Formula & Case & Functional & Remark & log10 of the reactive sticking coefficient at 300 °C, neglecting site blocking by the layer \\
\hline
reaction C2H2* → 2 CH* on Ir(111) precovered with 7.8 CH per nm² & A = 1.03 nm² & harmonic transition-state theory on optB88-vdW//rev-vdW-DF2 & the same calculation in rev-vdW-DF2 missed its lab check on clean surfaces' barriers; the barrier may be too high, as the path starts above the reactants' lowest state; any barrier to entering the layer is left out & 0.0 \\
reaction Al(C2H5)3* → Al(C2H5)2* + C2H5* on Al/Ni-terminated NiAl(110) precovered with 5.3 C2H5 per nm² & A = 0.94 nm² & harmonic transition-state theory on rev-vdW-DF2 & this method missed its lab check on clean surfaces' barriers; counts from the reactant's rearranged layer; the top may be too high, as its layer is in a higher form than the reactant's; may be too fast, as any rise to the separated fragments isn't counted & -19.1 \\
Si$_2$H$_6$(ads) → 2 SiH$_3$(ads) on Mo(110) with 10.7 preadsorbed F atoms per nm² & A = 1.12 nm² & harmonic transition-state theory on r2SCAN+rVV10//rev-vdW-DF2 & the same calculation in rev-vdW-DF2 missed its lab check on clean surfaces' barriers; the layer has a lower arrangement that the search missed; any barrier to entering the layer is left out; only an estimate, as no saddle converged; further bonds break past the saddle & 0.0 \\
reaction Rh(acac)3* → Rh(CH3C(O)CHC(CH2)O)(acac)2* + H* on Rh(111) precovered with 3.8 CO per nm² & 1.57 nm² cell, acac: acetylacetonate & harmonic transition-state theory on RPBE//rev-vdW-DF2 & the barrier may be too high, as the path starts above the reactants' lowest state; any barrier to entering the layer is left out; may be too fast, as any rise to the separated fragments isn't counted & -24.2 \\